According to r2SCAN+rVV10, gadolinium polonide (GdPo) (No. 187) has a CIE L* of 66, a CIE 1976 a* coordinate of -3, a color parameter b* of 1 and a chroma C* of 3. At the DFT (r2SCAN) level, InNi2Tb2 (No. 127) shows a CIE L* of 79, a CIE 1976 a* coordinate of 1, a color parameter b* of 2 and a chroma C* of 2. According to DFT (r2SCAN), AuRhMg2 (No. 225) has a CIE L* of 76, a CIE 1976 a* coordinate of 11, a color parameter b* of -1 and a chroma C* of 11. According to DFT (r2SCAN), Pd2InO4 (I41/a) has a CIE L* of 54, a CIE 1976 a* coordinate of 1, a color parameter b* of -7 and a chroma C* of 7. At the DFT (r2SCAN) level, In4Sr3Ba2 (No. 164) shows a CIE L* of 80, a CIE 1976 a* coordinate of -2, a color parameter b* of 6 and a chroma C* of 7. According to DFT (r2SCAN), Zn6Au2Cu (No. 71) has a CIE L* of 92, a CIE 1976 a* coordinate of -1, a color parameter b* of 13 and a chroma C* of 13. According to DFT (r2SCAN), Rh2AuSn2 (P4/mbm) has a CIE L* of 74, a CIE 1976 a* coordinate of -4, a color parameter b* of 3 and a chroma C* of 5. At the DFT (r2SCAN) level, RuAcSiH (No. 129) shows a CIE L* of 71, a CIE 1976 a* coordinate of -7, a color parameter b* of 8 and a chroma C* of 11. According to DFT (r2SCAN), NiMn3 (No. 194) has a CIE L* of 79, a CIE 1976 a* coordinate of 1, a color parameter b* of -2 and a chroma C* of 2. At the DFT (r2SCAN) level, Y2LaC6 (No. 12) shows a CIE L* of 91, a CIE 1976 a* coordinate of -5, a color parameter b* of 36 and a chroma C* of 36. According to DFT (r2SCAN), Y3AsS2 (No. 71) has a CIE L* of 45, a CIE 1976 a* coordinate of 48, a color parameter b* of -1 and a chroma C* of 48. At the DFT (r2SCAN) level, Zn7Cu5Sr (No. 44) shows a CIE L* of 88, a CIE 1976 a* coordinate of 0.00, a color parameter b* of 6 and a chroma C* of 6. At the r2SCAN+U level, Ni4Ag3YO12 (No. 204) shows a CIE L* of 62, a CIE 1976 a* coordinate of 0.00, a color parameter b* of -3 and a chroma C* of 3. At the r2SCAN+U level, Mn2AsO6 (P42/mnm) shows a CIE L* of 49, a CIE 1976 a* coordinate of -11, a color parameter b* of 3 and a chroma C* of 11. According to DFT (r2SCAN), PtIr2Rh5 (No. 139) has a CIE L* of 92, a CIE 1976 a* coordinate of -1, a color parameter b* of 3 and a chroma C* of 3. At the DFT (r2SCAN) level, Au3K2 (No. 71) shows a CIE L* of 74, a CIE 1976 a* coordinate of -5, a color parameter b* of 0.00 and a chroma C* of 5.